First-principles data

r2SCAN+rVV10 predicts that the reaction HfCp(NMe2)3 → C11H22HfN3* + H* (by C-H scission; HfCp(NMe2)3 = (cyclopentadienyl)tris(dimethylamido)hafnium) at a full inhibitor layer of hexafluoroacetylacetone (enol) (bound by Hhfac → C5HO2F6* + ½ H2; 2.7 per nm²), less one molecule per cell, on bare Cu(111) (1.48 nm² cell) (remark: an unconfirmed saddle; the inhibitors move aside, over an unknown barrier) has a Bader charge of the reacting Cu atom at the transition state of 0.07 e, a Bader charge of the reacting C atom at the transition state of 0.58 e and a Bader charge of the reacting H atom at the transition state of -0.21 e.